Formula, Space group, Case, measured, Functional, Remark, Result
VMo7, P4/mmm, -, -, linear response in r2SCAN, -, electron-phonon coupling λ 0.33
CsHf3Bi5, P6/mmm, -, -, r2SCAN meta-GGA, -, formation energy -0.33 eV/atom
Cu3Si2, R-3m, -, -, r2SCAN meta-GGA, -, bulk modulus 141 GPa
NaBeB3O6, Pna21, -, -, r2SCAN meta-GGA, -, static dielectric constant 5.1
Ruddlesden-Popper Ca2MnO4, I41/acd, -, "Ca2MnO4 (K2NiF4 type, I4/mmm): density = 4.067 g/cm³ (powder, 298 K, from measured lattice constants, X-ray density)", r2SCAN+U, -, density 4.10 g/cm³; energy above competing phases -14 meV/atom
ScSbS3, R3m, -, -, G₀W₀@r2SCAN, -, "complexity factor of the holes by G0W0 2.9; hole mass by G0W0, in the lightest direction 0.50 mₑ; hole mass by G0W0, in the heaviest direction 1.12 mₑ; assured complexity factor of the holes by G0W0 2.9; assured density-of-states mass of the holes by G0W0 1.61 mₑ"
Gd3Al5O12, Ia-3d, -, "optical gap = 5.87 eV (garnet, UV/vis absorption)", HSE06 hybrid DFT, -, calculated band gap 5.99 eV
LiAg2PO4, Pmn21, -, -, "a calculation of effective masses (r2SCAN on HSE06's structure, without spin-orbit coupling)", -, "distance from the electrons' edge to the other spin's 0.00 eV; electrons' distance to the next band at their edge 3.36 eV; holes' least distance to the next band, among the states near their edge 0.00 eV; hole mass in the lightest direction 1.88 mₑ; hole mass in the heaviest direction 9.79 mₑ; distance from the holes' edge to the other spin's 0.00 eV"
Cu2O, Pn-3m, (2 1 1) facet, -, r2SCAN meta-GGA, may be polar, surface energy 1.12 J/m2
BaAgO2, P4/mmm, -, -, r2SCAN meta-GGA, -, magnetic moment 0.00 μB/atom
ScBe2B, Cmcm, spin-orbit: if heavy, -, r2SCAN with the coupling to phonons, -, "Sommerfeld coefficient γ in r2SCAN, with any correction for spin-orbit coupling 4.62 mJ/(mol K²)"
Hg4As3P5, P1, "temperature: 600, bands: hse06, carriers: holes, doping: 19", -, "AMSET without the carriers' screening of phonons (r2SCAN's bands fitted to HSE06's, with spin-orbit coupling)", -, mobility of holes at 600 K by AMSET 36 cm²/(V s); mobility of holes at 600 K by AMSET along the second-best axis 29 cm²/(V s); share of polar phonons in the pure crystal's scattering of holes at 600 K 92 %; rate at which polar phonons scatter holes in the pure crystal at 600 K 87.0 per ps; mobility with 10¹⁹ holes per cm³ at 600 K by AMSET 31 cm²/(V s); conductivity with 10¹⁹ holes per cm³ at 600 K by AMSET 49 S/cm